| formula | symmetry | method | hole conductivity effective mass (directional harmonic mean) [m_e] |
|---|---|---|---|
| B4NPAs2 | Pm | r²SCAN | 0.297 |